First-principles data

r²SCAN predicts that cleavage on the (100) plane of Ni3Si (space group Pm-3m) (L12 structure, cut between atomic planes 1.73 Å apart, with Ni and Si outermost on one side and Ni on the other) (remark: r2SCAN probably overstates the clean faces' magnetism) has a largest magnetic moment on any atom after rigid separation by 3.6 Å of 0.49 Bohr magnetons and a largest site magnetic moment with the two halves moved rigidly far apart of 0.49 Bohr magnetons.

PBEsol on rescaled r2SCAN geometries predicts that a suspended 0.58 nm diameter [2-1-10]-oriented nanowire of Pt<sub>2</sub>Al<sub>3</sub> (space group P-3m1, no. 164) (Al<sub>4</sub>Pt<sub>3</sub> per period, 7 atoms in total) (remark: functionals differ widely on its moments) has a largest atomic moment, m<sub>max</sub> of 0.00 Bohr magnetons.

PBEsol on rescaled r2SCAN geometries predicts that a suspended 0.44 nm diameter [111]-oriented nanowire of OsSi (space group Pm-3m, no. 221) (Os<sub>3</sub>Si<sub>3</sub> per period, 6 atoms in total) has a largest atomic moment, m<sub>max</sub> of 0.63 Bohr magnetons, an algebraically smallest magnetic moment on any atom (largest moment defined as positive) of -0.03 Bohr magnetons and a summed site magnetic moments Σm_i per 6-atom cell of 1.78 Bohr magnetons.

PBEsol on rescaled r2SCAN geometries predicts that a suspended 0.61 nm diameter [100]-oriented nanowire of Ru<sub>2</sub>Si (space group Pnma, no. 62) (Ru<sub>8</sub>Si<sub>4</sub> per period, 12 atoms in total) (remark: functionals differ widely on its moments) has a largest atomic moment, m<sub>max</sub> of 0.55 Bohr magnetons, an algebraically smallest magnetic moment on any atom (largest moment defined as positive) of -0.55 Bohr magnetons and a summed site magnetic moments Σm_i per 12-atom cell of 0.00 Bohr magnetons.